Q: What does LDA give for Al substituting for Hg (site 1 of 3) in Cd3Hg3Se2Te4 in P1 (1 in 6) (remark: doubtful: it includes the strain energy of another functional's geometry)?
A: The energy of substitution is -0.10 eV.

Task: estimate the SevenNet-0 (machine-learned potential) result for substitutional Bi on the Ge site in Ca$_{4}$SiGe in P4/mmm, no. 123 (1 out of 4).
Answer: energy of substitution -0.65 eV

Q: What does PBEsol give for substitutional W on the Sb site in famatinite (Cu$_{3}$SbS$_{4}$) (1 out of 4)?
A: The energy of substitution is -0.54 eV.

Task: estimate the PET-OMAD-S+D3(BJ) (machine-learned potential) result for substitutional C on the P site in Ga$_{3}$PAs$_{2}$ in P3m1, no. 156 (1 out of 4).
Answer: energy of substitution 2.59 eV

Task: estimate the PBEsol result for substitutional La on the Hf site (site 3 of 3) in HfSiC$_{2}$ in P3m1, no. 156 (1 out of 12).
Answer: energy of substitution 2.82 eV

Task: estimate the RPBE result for substitutional H on the O site (site 3 of 4) in LiTi$_{2}$O$_{4}$ in Imm2, no. 44 (1 out of 20) (remark: doubtful: it includes the strain energy of another functional's geometry).
Answer: energy of substitution 4.78 eV

Q: What does r²SCAN give for N substituting for O in alpha-LiGaO2 in R-3m (1 in 14)?
A: The energy of substitution is 5.29 eV.

Task: estimate the MACE-MPA-0 (machine-learned potential) result for substitutional C on the N site (site 3 of 16) in Si$_{9}$Ge$_{3}$N$_{16}$ in P1, no. 1 (1 out of 16).
Answer: energy of substitution 2.70 eV